Simulation summary

## gas-phase protolysis WH2Cp2 + N2H4 → WH2(NH2NH)Cp + CpH
PBE0-D3(BJ)//ωB97X-D3(BJ) results
remark: the same calculation in ωB97M-V missed its lab check on transition metals' reaction enthalpies
enthalpy change of the reaction at 298 K: 137.7 kJ/mol

## reaction P(O)H(g) → PO(g) + H(g)
r2SCAN-D4//ωB97X-D3(BJ) results
remark: not checked against measurements
bond dissociation energy D_0: 2.69 eV

## Ge(100)-(2×1), with one H on each dimer atom, reaction Ge-H* + Hf(NEtMe)4 → Ge-Hf(NEtMe)3* + HNEtMe (ligand exchange on a hydrogen-ended surface), 1.28 nm² cell
rev-vdW-DF2//r2SCAN+rVV10 results
remark: not checked against measurements
E_ads of the unreacted molecule (negative = bound): -0.76 eV
reaction energy with both reactants and products at infinite separation: -0.51 eV
reaction energy from separated reactants to adsorbed products, before desorption: -0.86 eV
E_des (product): 0.35 eV

## amorphous mixed oxide of indium, gallium and zinc in the atomic proportions 5:1:6, O atom (bonded to 2 In and 1 Zn; 3.29 Å from the defect) at an O vacancy holding one H (charge +1; as H on metal; the missing O was bonded to 1 In, 1 Ga and 2 Zn; nearest metals Ga at 1.8 Å, Zn at 2.0 Å, In at 2.1 Å, Zn at 2.7 Å and Zn at 3.0 Å)
r²SCAN results
remark: such values missed their lab check; a learned potential made the glass
oxygen-17 quadrupolar coupling C_Q: 4.43 MHz
quadrupole asymmetry parameter η: 0.54